Calculated properties

Task: estimate the r2SCAN+rVV10 result for rock salt GaN with Cr on 4.17% of the cation sites (stress-free, one quasi-random Ga46Cr2N48 cell) (remark: this method missed its lab check).
Answer: ΔE vs. wurtzite (B4) 782.1 meV per formula unit

Q: What does ωB97M-V/SMD//B3LYP-D4 with 12 explicit outer waters and a learned potential's vibrations give for the aqueous conversion of [Hg(NH2OH)(OH)(H2O)]⁺ (T-shaped, singlet, ligand bound by 1 amine N, protonated at O on N) to [Hg(NH2OH)(OH)]⁺ (linear, singlet, ligand bound by 1 amine N, protonated at O on N) (balanced by liquid water; ligand, in any protonation state: hydroxylamine) (remark: not checked against measurements; unsure by about 10 kJ/mol)?
A: The standard Gibbs free energy change at 25 °C is 23.0 kJ mol⁻¹.

Task: estimate the r2SCAN result for an O atom (bonded to 3 Ga; 3.84 Å from the defect) at interstitial H (charge -1; as a hydroxyl; nearest metals Ga at 2.4 Å, Ga at 2.5 Å, Ga at 2.7 Å, Ga at 3.3 Å and Ga at 3.3 Å) in amorphous-phase Ga2O3 (remark: not checked against measurements; a learned potential made the glass; metals trap two of the electrons; includes a lasting rearrangement of the glass; without the cell's charged background, about 0.2 eV higher per unit of positive charge; with the core hole its sign may differ).
Answer: initial-state O 1s core-level binding energy shift relative to the O average in the defect-free film 0.20 eV and initial-state O 1s core-level binding energy shift relative to the same atom in the defect-free structure 0.10 eV

Q: What does r2SCAN ΔSCF on r2SCAN+rVV10 geometries give for a C atom (in C2H6N; bonded to 3 H and N; one of 2 alike) of reacted Ta(NMe2)5 (split into C8H24N4Ta (on O) and C2H6N (on Si)) on dehydrated a-SiO2 surface carrying free OH groups (1.4 per nm²) alongside strained, exposed Si atoms (surface coverage 0.69 nm⁻²) (remark: not checked against measurements; one small patch, and a learned potential made the glass; the surface is metastable, as it has a lower form; other products may be lower)?
A: The C 1s BE shift, ref. C bonded to 3 H and N in gaseous Ta(NMe2)5 is 0.91 eV.